Calculated properties

compound & symmetry & case & theory & remark & result \\
\hline
reaction Ta(N(CH3)2)(NH2)* → Ta(HN(CH3)2)(NH)* on N-terminated ε-TaN(10-11) & - & - & RPBE//rev-vdW-DF2 & - & intrinsic activation energy of the surface step, from the adsorbed reactant 1.49 eV \\
one Y atom on a free-standing trigonal-prismatic (1H) MoS2 monolayer with two adjacent S top-bottom pairs missing & - & - & HSE06+rVV10 on r2SCAN+rVV10 geometries & not checked against measurements; leaving the opening costs more & energy barrier for passing through the monolayer from the landing site 2.75 eV \\
gas-phase dissociative ionization e⁻ + RhCp(OH2) → RhCp⁺ + H2O + 2 e⁻ & - & - & PBE0-D3(BJ)//ωB97X-D3(BJ) & not checked against measurements & thermochemical threshold Eth(0 K) 7.08 eV \\
dissociative (e,2e) reaction of gas-phase InFCl leading to neutral InF and the Cl⁺ ion & - & - & ωB97M-V//ωB97X-D3(BJ) & not checked against measurements & thermochemical threshold Eth(0 K) 14.72 eV \\
single gas-phase pair of neutral Si and Cd atoms & - & lowest electronic state found, positive when Cd carries the partial positive charge & scalar-relativistic r2SCAN & - & dipole moment function μ(R) at R = 1.8 Å 1.69 D; dipole moment function μ(R) at R = 2 Å 2.11 D; dipole moment function μ(R) at R = 2.2 Å 2.38 D; dipole moment function μ(R) at R = 2.4 Å 2.52 D \\
hexagonal lanthanum sesquioxide & - & interstitial molybdenum atom & r2SCAN with HSE06 band edges & a lower state may be missing; less sure for a partly filled d or f shell; r2SCAN misplaces the host's 4f levels; the host's gap may be too narrow & (+/0) donor level above the valence band 3.94 eV; (+/0) donor level below the conduction band 1.34 eV \\
clean (001) surface of C54-type TiSi2 & - & reaction HfCl4 → HfCl3* + Cl* at a full inhibitor layer of ethanol (bound by EtOH → C2H5O* + H*; 5.1 per nm²), 1.57 nm² surface unit cell & rev-vdW-DF2//r2SCAN+rVV10 & not checked against measurements; the inhibitors move aside, over an unknown barrier; the slab has a lower form; the top may be a constrained point on the way into the layer & apparent activation energy relative to the separated reactants 0.33 eV; increase in TS energy caused by the inhibitor, relative to the uninhibited surface, each at its best site 3.54 eV \\
second transition state in the aqueous cleavage of the Si-Si bond of Si(OH)3-SiH2BH3⁻ (a cluster model of boron-doped silicon) by F⁻ & - & 3 further explicit waters, etchant at 1 mol/L, associative path; at this point: Si-Si breaks and H transfer & B3LYP-D4/C-PCM & continuum solvation is poor at so high a charge & internuclear distance of the scissile Si–Si bond to the leaving group 3.230 angstrom; magnitude of the unstable-mode frequency 143 cm^-1 \\
ordered Ge0.25Si0.75 & P-4m2, no. 115 & interstitial platinum atom, ordered alloy & HSE06 hybrid DFT & a lower state may be missing; a further charge may be stable; this method missed its lab check & sole stable charge state 0.00 e \\
amorphous In-Ga-O with In:Ga = 1:5 & - & O atom (bonded to 1 In and 2 Ga at 1.83 to 2.12 Å), pristine, quenched model 2 & HSE06 on r2SCAN geometries & such values missed their lab check; a learned potential made the glass & ¹⁷O quadrupole coupling constant (C_Q) 6.55 MHz \\
reaction Mo((CH3)3CN)* → Mo(CH3C(CH2)(CH3)N)* + H* on Si-terminated Mo5Si3(110) & - & - & RPBE//rev-vdW-DF2 & this method puts whole depositions too far uphill & reaction energy with each species adsorbed separately 0.10 eV \\
V_O defect in amorphous Ga-Zn oxide, Ga/Zn = 1/1 & - & avg. over sites & HSE06 (relaxed in HSE06) + transition-state theory with r2SCAN prefactors & a learned potential made the glass; not checked against measurements & log10 of the vacancy jump rate in Hz at 100 °C, lowest-barrier jump, charge state +2 2.5; log10 of the vacancy jump rate in Hz at 250 °C, lowest-barrier jump, charge state +2 5.5; log10 of the vacancy jump rate in Hz at 400 °C, lowest-barrier jump, charge state +2 7.2 \\
bare Rh(111) & - & Ta atom (bonded to 5 Cl, and to 3 Rh of the surface) of intact adsorbed TaCl5, coverage 1.01 per nm² & RPBE ΔSCF on r2SCAN+rVV10 geometries & its lab check passed, but had no case like this; its calibration, in a metal, may not carry over; less sure for a transition metal in a compound & Ta 4f7/2 core-level binding energy relative to EF (calibrated against one experimental peak) 24.11 eV \\
Ru–CH3NC(CH3)NCH2 bond cleavage in adsorbed Ru(CH3NC(CH3)NCH2) on Ru(0001), with both fragments staying adsorbed & - & - & r2SCAN+rVV10//rev-vdW-DF2 & the same calculation in rev-vdW-DF2 missed its lab check & intrinsic activation energy of the surface step, from the adsorbed reactant 0.53 eV \\
(Zr_MoV_S) pair in suspended monolayer 2H-MoS2 & - & - & r2SCAN+rVV10 & such values missed their lab check & (-/2-) double acceptor level above the valence band 1.69 eV; (-/2-) double acceptor level below the conduction band 0.08 eV; absolute (-1/-2) transition level (vacuum level = 0) -4.47 eV \\
zinc substituting for tin in a free-standing black-phosphorus-like puckered SnS monolayer & - & - & r2SCAN+rVV10+SOC & depends on the cell's size; one charge is never the lowest in HSE06 (negative U); such values missed their lab check & (+/0) donor level above the valence band -0.29 eV; (+/0) donor level below the conduction band 2.08 eV; absolute (+1/0) transition level (vacuum level = 0) -5.25 eV \\
loss of one O atom from adsorbed MoO2I to the surface, forming MoOI* and O*, on Si-terminated MoSi2(112) in the tetragonal phase & - & - & optB88-vdW//rev-vdW-DF2 & this method puts whole depositions too far uphill; the surface itself rearranges & reaction energy with each species adsorbed separately -0.10 eV \\
Cl⁻ formation from gaseous RuCl3Br by electron-induced ion-pair dissociation, leaving RuCl2Br⁺ & - & - & ωB97M-V//ωB97X-D3(BJ) & not checked against measurements; a ground state's spin is unsure & thermochemical threshold Eth(0 K) 8.38 eV \\
aqueous equilibrium [WO2F(OH)2(H2O)]⁻ ⇌ [WO3F(OH)]²⁻ + H2O + H⁺ & - & - & PBE0-D3(BJ)/SMD//B3LYP-D4 with 12 explicit outer waters & the same calculation in ωB97M-V/SMD missed its lab check; the method's mean absolute error on like measurements is 2.2 log units & pKa value at 25 °C 7.4 \\
Ir(cyclo[C(CHCH3)CHCHCHCH])(CO)2 surface species on (111)-oriented iridium & - & - & RPBE//rev-vdW-DF2 & the same calculation in rev-vdW-DF2 missed its lab check & formation energy (reference phases: Ir(s), CH4(g), H2O(g), H2(g)) 11.02 eV \\
gas-phase ion-pair formation e⁻ + GaEtCl → GaCl⁻ + C2H5⁺ + e⁻ & - & - & ωB97M-V//ωB97X-D3(BJ) & not checked against measurements & thermochemical threshold Eth(0 K) 8.47 eV \\
low-density a-InGaZnO4 (ρ = 5.53 g/cm³) & - & O atom (bonded to 1 In, 2 Ga and 1 Zn; 3.51 Å from the defect) at an O vacancy (charge 0; the missing O was bonded to 2 In and 1 Ga; nearest metals In at 1.5 Å, Ga at 1.7 Å, In at 2.5 Å, Zn at 3.2 Å and In at 3.5 Å) & r2SCAN meta-GGA & such values missed their lab check; a learned potential made the glass & ¹⁷O quadrupole coupling constant (C_Q) -3.60 MHz; quadrupolar asymmetry 0.63 \\
amorphous In-Ga-Zn oxide (In:Ga:Zn = 1:3:2) & - & O atom (bonded to 1 In and 2 Ga; to 1 In, 2 Ga and 1 Zn without the defect; 3.78 Å from the defect) at an O vacancy holding one H (charge -1; as H on metal; the missing O was bonded to 2 Ga and 1 Zn; nearest metals Zn at 1.2 Å, Ga at 1.8 Å, Ga at 2.2 Å, Zn at 3.1 Å and Zn at 3.6 Å) & HSE06 on r2SCAN geometries & such values missed their lab check; a learned potential made the glass; metals trap two of the electrons, and in HSE06 such forms are almost never as stable as charge +1; includes a lasting rearrangement of the glass & ¹⁷O quadrupole coupling constant (C_Q) 4.11 MHz \\
amorphous In-Zn-O with In:Zn = 1:1 & - & O atom (bonded to 3 In and 1 Zn; 3.19 Å from the defect) at an O vacancy holding two H (charge 0; as two H on metals; the missing O was bonded to 2 In and 1 Zn; nearest metals Zn at 1.9 Å, In at 2.0 Å, In at 2.1 Å, In at 3.1 Å and In at 3.4 Å) & r2SCAN meta-GGA & not checked against measurements; a learned potential made the glass; includes a lasting rearrangement of the glass; with the core hole its sign may differ & initial-state chemical shift of the O 1s binding energy from its mean in the defect-free film -0.38 eV; O 1s binding energy shift without final-state effects, relative to the same atom in the absence of the defect -0.02 eV \\